DFT results

formula  symmetry  case  measured  functional  static dielectric constant ε$_0$
cubic trihafnium tetranitride  I$\bar{4}$3d  uniaxial ε_[110] = +3%, ε$_⊥$ = 0  Hf3N4 (amorphous): static permittivity = 30 (film, grown by atomic layer deposition)  DFT-r2SCAN  47.4
Sc2AsPO6  R3m  -  -  DFT-r2SCAN  9.1
HgK$_2$Se$_4$Si  I$\bar{4}$2m  uniaxial strain ε = -2.4% along [001]  -  DFT-PBEsol  10.6
AgAlS$_4$Sn  I$\bar{4}$  lattice fixed to that of AgAlSnSe$_4$  -  DFT-PBEsol  9.6